{"compound": "an O vacancy in amorphous In-Ga oxide (In:Ga = 3:1)", "system": "mean over 3 sites with 3 In around the O site", "method": "DFT-HSE06", "remark": "a learned potential made the glass; probably too shallow; leaves out levels buried in the valence band; some of its traps are shallow in r2SCAN, and may ionise in a larger cell", "filled Kohn-Sham defect level relative to the conduction band minimum, charge 0 [eV]": -1.05}